Simulation summary

Mg2Hg6S5Se3 (space group P3m1), -1.2% biaxial strain in the (11-20) plane by HSE06 hybrid DFT → computed band gap 0.4 eV
monoclinic C8H4As2 (space group P21/c, No. 14) by DFT-LDA → computed band gap 0.0 eV
Pb3NiN2O (space group P4/mmm) by r²SCAN+SOC → computed band gap 0.0 eV
tetragonal Sc-Pd-Hg compound Sc3Pd2Hg (space group P4/mmm, No. 123) by HSE06 hybrid DFT → computed band gap 0.0 eV
tetragonal calcium thallium gallium nitride (Ca2TlGaN2) (space group P4mm, No. 99) by SG4 → computed band gap 0.0 eV
triclinic Ag2ScAlSTe3 (space group P1, No. 1) by HSE06 hybrid DFT → computed band gap 2.1 eV
triclinic W2MoSe3STe2 (space group P1, No. 1), ordered, space group P1, 38% unlike pairs by rev-vdW-DF2 → computed band gap 0.8 eV
trigonal Sc2ZnGeO5 (space group P3m1, No. 156) by r²SCAN+rVV10 → computed band gap 2.1 eV
monoclinic MgV2O2F8 (space group C2/m, No. 12) by CAM-B3LYP → computed band gap 8.9 eV
trigonal Lu3Cu3SeS5 (space group P31m, No. 157) by r²SCAN+D3(BJ) → computed band gap 1.7 eV
orthorhombic Mg2PSb3 (space group Cmc21, No. 36) by r2SCAN meta-GGA → computed band gap 0.3 eV
orthorhombic Ir-Pd compound Ir3Pd (space group Pmmn, No. 59), lattice fixed to that of Co3Pd by PBEsol+SOC → computed band gap 0.0 eV
NiPdZn10 (space group Imm2), +2.25% uniaxial strain along [010], other dimensions held by DFT-LDA → computed band gap 0.0 eV
Ti2WCN2 (space group I4mm), at 8 GPa by BLYP → computed band gap 0.0 eV
Pb3O2Br2 (space group C2/m) by HSE06 hybrid DFT → computed band gap 2.2 eV
tetragonal copper gallium chloride (CuGaCl4) (space group I-4, No. 82) by HSE06 hybrid DFT → computed band gap 3.9 eV